When α-MoSi₂ is calculated with SCAN, the density of states within about 0.2 eV of the Fermi level is 0.067 states/eV per atom.

When WZrSe4 (space group P-6m2) is calculated with optB88-vdW (remark: doubtful), the density of states within about 0.2 eV of the Fermi level is 0.181 states/eV per atom.

When ordered Hg₀.₅Zn₀.₅Al₃ (space group P4/mmm) (under biaxial strain of +2.4% in the (110) plane) is calculated with DFT (PBEsol), the density of states within about 0.2 eV of the Fermi level is 0.375 states/eV per atom and the mean in-plane stress, positive in tension is 1.501 GPa.

When AgCoCuPt (space group Pmmm) is calculated with DFT (PBE), the density of states within about 0.2 eV of the Fermi level is 0.998 states/eV per atom, the mean Fermi velocity is 2.845 10⁵ m/s, the spin polarisation near the Fermi level is -68.69 % and the largest spin moment on one atom is 1.931 μB.

When In₄Se (space group P4̄2₁c) (lattice fixed to that of In₄S) is calculated with DFT (PBE), the density of states within about 0.2 eV of the Fermi level is 0.441 states/eV per atom.

When MnCdTe2 (space group P-3m1) is calculated with DFT (PBEsol), the density of states within about 0.2 eV of the Fermi level is 0.432 states/eV per atom, the mean Fermi velocity is 3.765 10⁵ m/s, the spin polarisation near the Fermi level is -5.69 % and the largest spin moment on one atom is 4.108 μB.

When rock-salt AsLa (space group Fm3̄m) is calculated with PBE+D3(BJ) (remark: doubtful), the density of states within about 0.2 eV of the Fermi level is 0.117 states/eV per atom.

We ran DFT (PBE) on Ru5GeSi4 (space group R-3m) (+2.4% shear strain between [1-100] and [11-20]) and found that its density of states within about 0.2 eV of the Fermi level is 0.147 states/eV per atom.